| compound | symmetry | theory | R(450 nm) [%] | R(550 nm) [%] | R(633 nm) [%] | R(650 nm) [%] |
|---|---|---|---|---|---|---|
| La2Ga7Al | P-4m2 | r2SCAN | 62 | 62 | 63 | 63 |
| CuCoLa4 | No. 11 | r2SCAN | 58 | 62 | 61 | 62 |
| MgLa3O | No. 221 | r2SCAN+rVV10 | 60 | 67 | 68 | 67 |
| GaZnPdRu | No. 47 | r2SCAN | 50 | 49 | 54 | 55 |
| La2Mg15Al2 | R-3m | r2SCAN | 71 | 74 | 76 | 76 |
| ZnCuPd | No. 107 | r2SCAN | 56 | 62 | 66 | 68 |
| PtRuHf2 | No. 63 | r2SCAN | 47 | 51 | 55 | 54 |
| Hf2ScN2 | No. 71 | r2SCAN | 46 | 41 | 40 | 40 |
| Fe2CaSi2B | No. 123 | r2SCAN | 41 | 40 | 41 | 41 |
| InRu3Y4 | No. 123 | r2SCAN | 44 | 44 | 52 | 53 |
| Sc2ZrNiCu2Ga3 | Amm2 | r2SCAN | 47 | 55 | 54 | 54 |
| mercury (Hg) | No. 191 | r2SCAN | 63 | 56 | 54 | 53 |
| Ba5SrZn6 | Cmmm | r2SCAN | 67 | 60 | 54 | 53 |
| Rh4La2Sb3 | No. 64 | r2SCAN | 44 | 47 | 50 | 50 |
| AlZn2Cu7La2 | No. 10 | r2SCAN | 48 | 54 | 70 | 72 |
| Ta5Cu | Cmmm | r2SCAN | 52 | 57 | 62 | 63 |
| Au8Ag2Si | No. 44 | r2SCAN | 54 | 70 | 77 | 78 |
| Yb2In3Ga | P3m1 | r2SCAN | 61 | 66 | 60 | 58 |
| Pd3IrB2 | No. 6 | r2SCAN | 43 | 49 | 51 | 51 |
| Cu2PtLa2 | No. 12 | r2SCAN | 42 | 46 | 57 | 59 |
| Sc3InS | Pm-3m | r2SCAN | 49 | 56 | 58 | 59 |
| Ba4AuGa | P4/mmm | r2SCAN+rVV10 | 44 | 52 | 50 | 51 |
| Zr4Rh | I4/m | r2SCAN | 53 | 58 | 61 | 62 |
| InZnRhBa | No. 160 | r2SCAN | 56 | 61 | 66 | 66 |
| CuSbTeO6 | P-31c | r2SCAN+U | 11 | 14 | 15 | 15 |
| VMn5Al4 | P4/mmm | r2SCAN | 49 | 49 | 49 | 49 |
| Sn3AlAu4Sr2 | No. 115 | r2SCAN | 49 | 57 | 56 | 56 |
| Ta3Ti2Ge3 | No. 193 | r2SCAN | 48 | 55 | 50 | 50 |
| ordered Na0.5Li1.5Ge | No. 62 | r2SCAN | 22 | 39 | 52 | 54 |
| LaCu2Ag | R-3m | r2SCAN | 44 | 54 | 56 | 58 |
| In3Mg6Sr2 | No. 189 | r2SCAN | 61 | 55 | 61 | 61 |
| LaPdZn11 | C2/m | r2SCAN | 66 | 68 | 66 | 66 |